Computed values

When Al4Te2SeS (Cm) is calculated with PBE+D3(BJ) (remark: without LO-TO splitting), the top optical phonon is 454 cm-1.

When HgMnS2 (P-4m2) is calculated with RPBE (remark: not the ground state), the net moment is 1.25 μB/atom.

We ran SevenNet-l3i5 (machine-learned potential) on Pb2TiNbO6 (P4/mmm) and found that its elastic constant C44 is 58.22 GPa.

When L12 AuPd3 (Pm-3m) is calculated with r²SCAN, the density of states within about 0.2 eV of the Fermi level is 1.158 states/eV per atom and the mean Fermi velocity is 3.078 10⁵ m/s.

We ran PBE+D3(BJ) on MoSSe (P-3m1) and found that its density is 6.219 g/cm³, its mean distance to the nearest neighbour is 2.463 Å, its lattice constant a is 3.209 Å and its lattice constant c is 24.79 Å.

When CGe3Pb2Si2 (Fmm2) (on the lattice of Sn2Si2Ge3C) is calculated with rev-vdW-DF2, the density of states at the Fermi level is 0.143 states/eV per atom.

We ran RPBE on Co5Ga2Ge2Pd3 (Pmm2) (at 4.5 GPa) and found that its density of states within about 0.4 eV of the Fermi level is 0.950 states/eV per atom, its spin polarisation near the Fermi level is -40.62 % and its largest spin moment on one atom is 1.098 μB.

We ran MACE-MPA-0 (machine-learned potential) on Al3As6Ga2In (P31m) and found that its volume is 24.5 Å³/atom.